the ScHf5C6 (010) surface (C2/m, #12) (d_slab = 4.9 Å) was studied in r²SCAN+SOC (remark: doubtful: it includes the strain energy of another functional's geometry), where its surface energy equals 4.0 J m⁻².

Within PBEsol, the (001) surface of CoNi (C2/m) (11.3 Å film) is found to have a surface energy of 2.6 J m⁻².

Within HSE06, the CaAuGa (001) surface (C2/m, #12) (d_slab = 10.7 Å) (remark: doubtful: it includes the strain energy of another functional's geometry) is found to have a surface energy of 0.6 J m⁻².

the CsRbY2Se4 (11-20) surface (P-6m2, #187) (d_slab = 4.2 Å) was studied in HSE06, where its surface energy equals 0.3 J m⁻².